DFT results

Formula & Space group & System & Theory & Remark & Result \\
\hline
conversion of cyclo[CH₂CH₂CH₂CH₂CH₂]* to cyclo[CH₂CH₂CH₂CH₂CH]* + H* over IrSi(011) (Si-terminated, axes chosen so that b < a < c) & - & - & r2SCAN+rVV10//rev-vdW-DF2 & not checked against measurements & reaction energy with each species adsorbed separately -0.70 eV \\
amorphous InGaZnO4 of low density (5.53 g/cm³) & - & O atom (bonded to 2 Ga and 1 Zn at 1.81 to 2.02 Å), defect-free, quenched sample 5 & DFT (r2SCAN) & such values missed their lab check; a learned potential made the glass & ¹⁷O quadrupolar coupling constant C_Q 4.50 MHz; EFG asymmetry parameter η 0.84 \\
CHOH(ads) → CH(ads) + OH(ads) on Cu(111) & - & - & harmonic transition-state theory on optB88-vdW//rev-vdW-DF2 & the same calculation in rev-vdW-DF2 missed its lab check on barriers & log10 k_f(200 °C) in s⁻¹ 3.1; log10 k_f(300 °C) in s⁻¹ 4.8; log10 k_f(400 °C) in s⁻¹ 5.9; log10 of the site-normalized backward rate constant in s⁻¹ at unit coverages, 300 °C 3.5 \\
amorphous SiO₂ surface bearing 4.1 OH groups per nm² & - & reaction O-H* + O-Hf(OH)3* → (O)2Hf(OH)2* + H2O (condensation; following O-H* + HfCl4 → O-HfCl3* + HCl and then O-HfCl3* + H2O → O-HfCl2(OH)* + HCl and then O-HfCl2(OH)* + H2O → O-HfCl(OH)2* + HCl and then O-HfCl(OH)2* + H2O → O-Hf(OH)3* + HCl; the grafted Hf is bonded to one O and one OH of the surface), surface cell area 1.45 nm² & ωB97M-V//r2SCAN+rVV10 & not checked against measurements; may be largely strain; one patch of a glass that a learned potential made & net reaction energy to the desorbed, separated products 0.46 eV; ΔE(ads. products), pre-desorption reaction energy -0.06 eV; desorption energy E_des (gaseous product) 0.52 eV \\
TiN (100), bare & - & TiI4 adsorbed, 1.16 nm² surface unit cell & rev-vdW-DF2//r2SCAN+rVV10 & not checked against measurements & adsorption energy of the intact molecule, negative when bound -3.84 eV \\
clean Ru(0001) & - & reaction RuO4 → RuO3* + O* at a full inhibitor layer of acetic acid (bound by AcOH → C2H3O2* + ½ H2; 7.6 per nm²), less one molecule per cell,, 1.57 nm² supercell, gas pressure 10 Pa & transition-state theory on r2SCAN+rVV10 & not checked against measurements; the product can fall back, so it assumes a further step that takes 1 s; with estimated vibrations & lg(r_net / s⁻¹) per site, competing pathways excluded, T = 150 °C -3.3; lg(r_net / s⁻¹) per site, competing pathways excluded, T = 250 °C -2.6; lg(r_net / s⁻¹) per site, competing pathways excluded, T = 350 °C -2.1 \\
CH₃C(O)CC(CH₃)O(a) → CH₃C(O)CC(CH₂)O(a) + H(a) on the Mo(110) facet & - & - & harmonic transition-state theory on RPBE//rev-vdW-DF2 & - & log10 k_f(200 °C) in s⁻¹ 4.6; log10 k_f(300 °C) in s⁻¹ 6.0; log10 k_f(400 °C) in s⁻¹ 6.9; log10 of the site-normalized backward rate constant in s⁻¹ at unit coverages, 300 °C 5.6 \\
monoclinic HfO2 & P21/c & Tc on Hf's site, net spin 1 μB at charge -2 and 0 μB at charge -3 & hybrid DFT (HSE06) & one charge is never the lowest (negative U); a lower electronic state was found; the host also self-traps holes; such energies were too low in their lab check & vertical emission energy for recombination of a valence band hole with the defect in charge state -3 3.90 eV \\
isolated Cl⁰–Ta⁰ atom pair & - & lowest electronic state obtained, classical binary collision, repulsive part of the potential only, energy in the centre-of-mass frame & scalar-relativistic MP2 & not checked against measurements; less sure, as one determinant describes the pair poorly & σ_MT(E = 100 eV) 4.10 Å²; σ_MT(E = 300 eV) 2.54 Å²; σ_MT(E = 1000 eV) 1.35 Å²; σ_MT(E = 3000 eV) 0.698 Å² \\
bixbyite indium oxide & Ia3̄, no. 206 & N(O)-Vac(In), charge +4, C1 symmetry, local vibrational mode: the 3rd highest of 6 found about its light atoms, mainly a stretch of O-N & DFT (r2SCAN) & its lab check passed, but had no case like this; further local modes may be missing & wave number within the harmonic approximation 1042 cm⁻¹; harmonic LVM frequency (defect nitrogen as ¹⁵N instead of ¹⁴N) 1037 cm⁻¹ \\
formation of the WCl₅⁺/SH⁻ ion pair in electron collisions with free WCl₅(SH) molecules & - & - & r2SCAN-D4//ωB97X-D3(BJ) & not checked against measurements & 0 K thermochemical threshold energy 7.73 eV \\
adsorbed CH₃ on the Si-terminated (112) surface of tetragonal MoSi₂ & - & 1.24 nm² surface supercell & rev-vdW-DF2 & the surface itself rearranges & Φ at 10.5 adsorbates per nm² 3.78 eV; Δq_Bader per adsorbate (mean, negative for electron gain) at 10.5 nm⁻² -0.67 e; Φ at 12.9 adsorbates per nm² 3.40 eV; Δq_Bader per adsorbate (mean, negative for electron gain) at 12.9 nm⁻² -0.67 e \\